A two-dimensional structure of In2SeS (in-plane strain: +1.2%, biaxial) was studied in MS2 (remark: doubtful), where its valence band maximum below the vacuum level equals 6.40 eV. Within DFT (PBE), a two-dimensional structure of GaS (uniaxial ΔL/L_0 = +1.6% along the in-plane direction orthogonal to a shortest lattice vector) is found to have a valence band maximum below the vacuum level of 6.19 eV. A two-dimensional structure of HfSSe was studied in DFT-LDA, where its valence band maximum below the vacuum level equals 5.91 eV. A two-dimensional structure of Sn2S3Se (in-plane strain: +3%, biaxial) was studied in DFT-LDA (remark: doubtful), where its valence band maximum below the vacuum level equals 6.66 eV.